Compound	Space group	Theory	Remark	Conduction-band effective mass [m0]
KAuS2	Pmmm, #47	r²SCAN	-	0.36
BaZnPt2O6	Amm2, #38	r²SCAN	-	1.00
AlBiSe3	C2/m, #12	rVV10	-	0.87
Sr4Mg4SiGe3	Pm	r²SCAN	doubtful: the gap is so narrow that the bands may be inverted	0.30
Cs2NaScH6	Fm-3m, #225	r2SCAN+D3(BJ)	-	0.95
Ti4NiPt3Ge4	P-43m, #215	r²SCAN	-	1.25
Cd4ZnS5	I-4m2	TASK	-	0.22
ordered ZnSe0.375Te0.625	P3m1, #156	MGGAC	-	0.20
GaAsO4	Cmmm, #65	HSE06	-	0.26
Sr2YAuO6	Fm-3m, #225	LDA	doubtful	0.46
ordered Cs0.5K1.5Te	P-4m2, #115	r²SCAN	-	0.32
Mg2CaI6	C2/m, #12	r2SCAN+D3(BJ)	doubtful	0.78
Li4AgCl5	R3m, #160	TASK	-	1.01
BaSrScSbO6	Cm, #8	r²SCAN	doubtful	0.58
Ca3BiBrCl2	P4/mmm, #123	PBEsol	-	0.37
Cs2Rb2OAt2	I4/mmm, #139	r2SCAN+D3(BJ)	-	0.31
InAl4AsSb4	R3m, #160	HSE06	-	0.10
Pb2CaMoO6	C2/m, #12	optB86b-vdW	-	0.79
LaAgSeS	P3m1	HSEsol	doubtful	0.39
MgPb2SSe2	Cmc21, #36	BLYP	doubtful: it relaxed to a cell whose proportions differ from the given one's by over 8%	0.45
NiTa2O6	C2/m, #12	vdW-DF	doubtful	4.31
W4SeS3Te4	Cm, #8	HSE06+D3(BJ)	doubtful	0.55
ordered GaTe0.75Se0.25	P3m1, #156	r2SCAN+D3(BJ)	doubtful	0.16
Ba3Bi2O5Se	P4/mmm, #123	LAK	-	0.25
SrLaZnNbO6	P1, #1	LDA	doubtful	2.25
KNa2BiO4	I-42m, #121	r²SCAN	-	0.57
YInAl2N4	I-4, #82	LDA	-	0.27
TlAsTe2	R3m, #160	LMBJ	-	0.21
Sr2Ca2Mg2Sb3As	Cm, #8	HISS	-	0.29
LaTlO3	P63/mmc, #194	HSE06	-	0.38
Pb6S2Se3Te	P2/m, #10	r²SCAN	doubtful	0.15
Cs2Li2ThO4	C2/m, #12	PBEsol	-	0.61